Computed values

Q: What does DFT (r2SCAN) give for the (100) surface of Mg3Pt7 (C2/m) (6.9 Å film)?
A: The density of electronic states g(E) within roughly 0.2 eV on either side of the Fermi level is 0.727 states/eV per atom.

Q: What does PBEsol+SOC give for Fe3RhPd2 (Cmmm)?
A: The density of electronic states g(E) within roughly 0.2 eV on either side of the Fermi level is 0.908 states/eV per atom, the largest local spin magnetic moment μ_spin is 2.900 μ_B and the maximum magnitude of the site-projected orbital moment is 0.070 μ_B.

Task: estimate the r2SCAN+rVV10 result for SrNiSi2(11-20) surface (R3m) (5.8 Å thick).
Answer: density of electronic states g(E) within roughly 0.2 eV on either side of the Fermi level 0.464 states/eV per atom

Q: What does DFT (PBEsol) give for FeNbGe2(1 0 0) surface (P4/nmm) (3.6 Å thick)?
A: The density of electronic states g(E) within roughly 0.2 eV on either side of the Fermi level is 0.816 states/eV per atom, the spin polarization near the Fermi level is -5.25 % and the largest local spin magnetic moment μ_spin is 1.383 μ_B.

Task: estimate the HSE12s result for In5Bi (R32).
Answer: density of electronic states g(E) within roughly 0.2 eV on either side of the Fermi level 0.409 states/eV per atom

Task: estimate the HISS result for a (10-10) surface slab of Sc3Pt2Ga3 (ca. 12 Å thick, in the ordered crystal's own setting, outermost Pt sites occupied by Pd) (remark: doubtful).
Answer: density of electronic states g(E) within roughly 0.2 eV on either side of the Fermi level 0.435 states/eV per atom

Task: estimate the DFT (r2SCAN) result for zeta-V4C3(11-20) surface (5.8 Å thick).
Answer: density of electronic states g(E) within roughly 0.2 eV on either side of the Fermi level 0.699 states/eV per atom

Task: estimate the r2SCAN+SOC result for Hf6In2N(0001) surface (P-3m1) (20.4 Å thick).
Answer: density of electronic states g(E) within roughly 0.2 eV on either side of the Fermi level 0.973 states/eV per atom

Q: What does mBEEF give for AgAl4 (I4/mmm) (remark: doubtful)?
A: The density of electronic states g(E) within roughly 0.2 eV on either side of the Fermi level is 0.314 states/eV per atom.

Task: estimate the DFT (PBEsol) result for BaCuZn2(11-20) surface (R3m) (8.6 Å thick).
Answer: density of electronic states g(E) within roughly 0.2 eV on either side of the Fermi level 0.709 states/eV per atom

Task: estimate the HISS result for YTi2Al4 (I4/mmm).
Answer: density of electronic states g(E) within roughly 0.2 eV on either side of the Fermi level 0.592 states/eV per atom

Q: What does HSE12 give for Ti4BiN2S(11-20) surface (P-6m2) (4.8 Å thick)?
A: The density of electronic states g(E) within roughly 0.2 eV on either side of the Fermi level is 0.328 states/eV per atom.

Q: What does r2SCAN+SOC give for Sc4HfAl2 (R-3m)?
A: The density of electronic states g(E) within roughly 0.2 eV on either side of the Fermi level is 0.960 states/eV per atom.

Task: estimate the DFT (r2SCAN) result for Hf5MnSb2(1 0 1) surface (I4/mcm) (12.2 Å thick).
Answer: density of electronic states g(E) within roughly 0.2 eV on either side of the Fermi level 0.735 states/eV per atom, spin polarization near the Fermi level 12.99 % and largest local spin magnetic moment μ_spin 2.303 μ_B

Q: What does DFT (PBEsol) give for Y3IrAg2(10-10) surface (P-3m1) (17.1 Å thick)?
A: The density of electronic states g(E) within roughly 0.2 eV on either side of the Fermi level is 0.724 states/eV per atom.

Task: estimate the hybrid DFT (HSE06) result for Zr2TiGe2(1 0 0) surface (P4/mbm) (10.4 Å thick).
Answer: density of electronic states g(E) within roughly 0.2 eV on either side of the Fermi level 0.691 states/eV per atom